First-principles data

compound & method & remark & result \\
\hline
P-3m1 MgI2(0001) on F-43m CuI(110) & r2SCAN+rVV10 & - & interfacial work of separation 0.138 J/m^2; minimum interfacial distance 3.86 angstrom; interface dipole potential -0.0205 eV \\
film of cubic NaF(100) on c-BN(100) & r2SCAN+rVV10 with HSE06 band edges & - & valence band offset (NaF relative to BN) -4.67 eV; conduction band offset (NaF relative to BN) -1.63 eV \\
D03 LaMg3(100)/cubic CaO(100) interface & r2SCAN+rVV10 & this method failed a lab check: work of separation & interfacial work of separation 0.895 J/m^2 \\
tetragonal WO3(001)/monoclinic La2Si2O7(011) interface & r2SCAN+rVV10 & - & interfacial work of separation 0.438 J/m^2; minimum interfacial distance 2.50 angstrom; interface dipole potential 2.06 eV \\